| formula | space group | functional | κC/(κP + κC) at 300 K (phonon BTE, HSE06) [%] | κL anisotropy (max/min) at 300 K from the HSE06 phonon BTE | lattice contribution to the thermal conductivity at 300 K, minimized over direction (Boltzmann equation, HSE06 hybrid functional) [W m-1 K-1] | mean relative phonon linewidth at 300 K (HSE06) [%] | average lattice thermal conductivity at 300 K (HSE06) [W m-1 K-1] |
|---|---|---|---|---|---|---|---|
| CaNb2O4 | Pbcm | Boltzmann equation in the hybrid HSE06 | 1.43 | 3.19 | 11.31 | 0.5 | 26.48 |